Simulation summary

wurtzite AlN (space group P63mc, no. 186), Pd(Al) center, charge -2, spin 1/2, about Cs symmetry, nucleus: Al with 4 N at 1.82 to 1.91 Å, 3.11 Å from the atom with the most spin, mean of 2 alike by DD-PBE0 on HSE06 geometries → ²⁷Al CQ -5.52 MHz, site spin magnetisation (Voronoi-cell integration) 0.007 electrons
HCOO adsorbed on Mo(110) precovered with 2.3 acac per nm², 1.75 nm² cell, acac: acetylacetonate by r2SCAN+rVV10//rev-vdW-DF2 (remark: the same calculation in rev-vdW-DF2 missed its lab check on clean surfaces; the layer has a lower arrangement that the search missed; the clean surface's cell may differ in width) → change in adsorbate binding energy from the clean surface (positive = weakened, negative = strengthened) 0.29 eV